Simulation summary

r2SCAN meta-GGA gives Sr3Mn2Al2As2O5 [I4/mmm] a largest atomic moment of 3.68 μB, a magnetisation of 0.00 T and a lead of parallel spins over the best other order of -575 meV per magnetic atom.
r2SCAN, on the structure from r2SCAN+rVV10 predicts that Hg₃CrO₆ [P1̄, no. 2] has an electronic permittivity in r2SCAN of 5.40.
HSE06 hybrid DFT predicts that AlP [R3m, no. 160] has a calculated band gap of 2.63 eV. As measured, AlP (F-43m) has a band gap of 2.49 eV (300 K, indirect).
r2SCAN meta-GGA predicts that Ti₂Cd₅Zn₂B₂ [P6̄m2, no. 187] has a net moment of 0.00 μB/atom.
r2SCAN+rVV10 gives Tl₃Bi₂O₄Cl₃ [P4/mmm, no. 123] a shear modulus of 23 GPa and a Young's modulus of 60 GPa.
r2SCAN meta-GGA predicts that NaRh₂B₂ [P6₂22, no. 180] has a volume of 13.9 Å³/atom.
r2SCAN+U predicts that Cr₂F₅ [C2/m, no. 12] has a density of 3.27 g/cm³ and an energy above competing phases of 52 meV/atom.
r2SCAN+rVV10 gives MgGaSbTe [R3m, no. 160] a volume of 27.5 Å³/atom.
r2SCAN+rVV10 predicts that NaIrS2 [R-3m] has a net moment of 0.00 μB/atom.
r2SCAN+U, with Eu²⁺ and U = 5 eV gives Eu₂SiSe₄ [P2₁/m, no. 11] a position of the lowest empty 4f level by r2SCAN+U of 9.7 eV and a position of the highest filled 4f level by r2SCAN+U of -0.4 eV.
r2SCAN meta-GGA predicts that BiOsTcO₆ [P312, no. 149] has a density of 8.38 g/cm³ and a cohesive energy of 5.09 eV/atom.
r2SCAN meta-GGA gives K2FeSiO4 [Pc] a density of 3.24 g/cm³, an energy above competing phases of 41 meV/atom and a cohesive energy of 5.02 eV/atom.
r2SCANh predicts that CsAs₃O₄Cl₂ [P1, no. 1] has an energy of formation of -1.35 eV/atom.
HSE06 hybrid DFT gives SrAlTaO₅ [C2/c, no. 15] a volume of 13.0 Å³/atom.
r2SCAN meta-GGA predicts that Li₂PtS₃ [C2/m, no. 12] has a density of 5.11 g/cm³, an energy above competing phases of 47 meV/atom and a cohesive energy of 3.88 eV/atom.
r2SCAN meta-GGA predicts that V3Co3Ni2Pt4 [I-4m2] has a largest atomic moment of 1.94 μB, a magnetisation of 0.37 T, a size of the spin polarisation at Fermi level of 55 % and a lead of parallel spins over the best other order of 21.5 meV per magnetic atom.